DFT results

The recoil ejection of HfF from the surface of rearranged form of amorphous HfO2 with F, then modified (O replaced by 2 F: 1.7 per nm²) (kick along the outward normal to the group HfF as a whole, which has 1 Hf-O and 6 Hf-F bonds to the surface and whose Hf lies 1.76 Å below the highest atom, 1.19 nm² cell at 0 K) was studied in r²SCAN molecular dynamics (remark: not checked against measurements; it probably comes clear as an ion, and the cost of making it neutral is counted; may be off, as the trajectory didn't conserve energy well; a learned potential made the glass; the threshold for a recoil of one of its atoms alone could be quite different), where its threshold recoil energy (at which the Hf leaves as HfF5) equals 15.8 eV.
The recoil ejection of SiF(OH) from the surface of low-cristobalite SiO2(101) with F at 4.9 per nm² and 0.6 per nm² of added HF (recoil group: whole SiF(OH), direction: outward normal, Si-O bonds to surface: 2, depth of group's Si below highest atom: 1.47 Å, cell: 1.63 nm², temperature: 0 K) was studied in r²SCAN molecular dynamics (remark: not checked against measurements; the threshold for a recoil of one of its atoms alone could be quite different), where its threshold recoil energy (at which the Si leaves as SiFO(OH)) equals 16.5 eV.